hydroxylated monoclinic ZrO2(-111) facet bearing 4.5 bridging OH groups per square nanometer, reaction [C5H7O2]* + Hf(NMe2)4 → NMe2* + [C5H7O2]Hf(NMe2)3* (Hf(NMe2)4 = tetrakis(dimethylamido)hafnium) at a full inhibitor layer of acetylacetone (enol) (bound by Hacac + OH* → C5H7O2* + H2O; 3.0 per nm²), 1.33 nm² cell by HSE06-D3(BJ)//r2SCAN+rVV10 (remark: not checked against measurements; from a constrained structure, not a true saddle) -> transition-state energy (relative to the separated reactants) 3.49 eV, activation barrier (from the adsorbed state) 4.15 eV
gaseous Ni(O)H, name: hydridooxonickel by B2GP-PLYP-D3(BJ)//ωB97X-D3(BJ) (remark: not checked against measurements; a ground state's spin is unsure) -> vertical ionization energy 10.99 eV, adiabatic ionization energy (the cation is rearranged) 6.31 eV, vertical electron affinity 2.69 eV, adiabatic electron affinity 2.87 eV
shorted TiN/BaTiO3/TiN ferroelectric capacitor (tetragonal P4mm film, all layers (001)-oriented), 16 cation planes thick, ending in TiO2 below and BaO above, rock-salt TiN strained to fit the film, abrupt single-domain model, polarized toward the top interface by HSE06 band edges on the r2SCAN+rVV10 line-up (remark: this method missed its lab check; the electrode is strained by up to 6.1%; carriers spilled into the film in r2SCAN+rVV10, so barriers and fields reflect a pinned band edge, not the interface) -> electron barrier (interface that the polarization points away from) 0.37 eV, electron barrier (interface that the polarization points toward) 0.18 eV, hole barrier (interface that the polarization points away from) 2.96 eV, hole barrier (interface that the polarization points toward) 3.15 eV
perovskite phase of SrSnO3, (001) film at -2% biaxial strain, space group P21/m, pseudocubic axes a ≤ b, single domain at 0 K and fixed strain by r2SCAN+rVV10 with PBEsol's Born charges and ε∞ (remark: not checked against measurements) -> mean static permittivity 15.7, static permittivity normal to the film 17.6, static permittivity along a 14.6, static permittivity along b 14.8, static permittivity along c 17.6